Calculated properties

| formula | system | functional | remark | energy barrier for migration along [$\bar{1}$01] of the pair formed by P on a Rh site and a Rh vacancy [eV] | energy barrier for migration along [1$\bar{2}$1] of the pair formed by P on a Rh site and a Rh vacancy [eV] |
|---|---|---|---|---|---|
| P diffusion along the Rh(111)/O-terminated α-quartz SiO$_2$(0001) coincidence interface | 13:4 surface unit cells, twist angle 13.9°, in-plane strain in SiO$_2$ of -1.5% and -1.5% | r2SCAN | this method missed its lab check; an idealized interface | 1.49 | 1.49 |